Calculated properties

orthorhombic AuCsO (space group Cmcm) by DFT (r2SCAN) (remark: without LO-TO splitting) -> top zone-centre optical mode 525 cm-1
monoclinic O4TeZn (space group P2/c), at 8 GPa by DFT (r2SCAN) (remark: without LO-TO splitting) -> top zone-centre optical mode 828 cm-1
Ga2IBr (space group C2/m) by PET-OMat-S+D3(BJ) (machine-learned potential) (remark: without LO-TO splitting) -> top zone-centre optical mode 315 cm-1
cubic Ag3TaTe4 (space group P-43m) by PET-OMat-S (machine-learned potential) (remark: without LO-TO splitting) -> top zone-centre optical mode 192 cm-1
tetragonal PtTa (space group P4/mmm) by HISS (remark: without LO-TO splitting) -> top zone-centre optical mode 169 cm-1
tetragonal CaFH2Rb (space group P4/mmm) by DFT-PBEsol (remark: without LO-TO splitting) -> top zone-centre optical mode 1134 cm-1
rhombohedral CsI6In2La (space group R3), (0001) in-plane biaxial strain of +0.8% by DFT (r2SCAN) (remark: without LO-TO splitting) -> top zone-centre optical mode 125 cm-1
orthorhombic HfNSc2 (space group Immm) by PET-OMAD-S (machine-learned potential) (remark: without LO-TO splitting) -> top zone-centre optical mode 532 cm-1
SrMg2PAs (space group P3m1) by DFT-PBEsol (remark: without LO-TO splitting) -> top zone-centre optical mode 294 cm-1
tetragonal Cu3In3Se8Si (space group P-4), same cell size and shape as Cu3Ga3SiSe8 by PET-OMAD-S (machine-learned potential) (remark: without LO-TO splitting) -> top zone-centre optical mode 436 cm-1
tetragonal AgCu2I4 (space group P-42m) by GFN1-xTB (tight binding) (remark: without LO-TO splitting) -> top zone-centre optical mode 190 cm-1
tetragonal Au3Bi2In (space group I4/mmm) by SevenNet-0 (machine-learned potential) (remark: without LO-TO splitting) -> top zone-centre optical mode 104 cm-1
α′-Ag3In by HSE12 (remark: without LO-TO splitting) -> top zone-centre optical mode 146 cm-1
Ta3MoZn2C2 (space group P3m1) by MACE-MPA-0 (machine-learned potential) (remark: without LO-TO splitting) -> top zone-centre optical mode 520 cm-1
tetragonal RhV (space group P4/mmm) by hybrid DFT (HSE06) (remark: without LO-TO splitting) -> top zone-centre optical mode 272 cm-1
monoclinic BrI2PZn3 (space group Pm) by MACE-MPA-0+D3(BJ) (machine-learned potential) (remark: without LO-TO splitting) -> top zone-centre optical mode 340 cm-1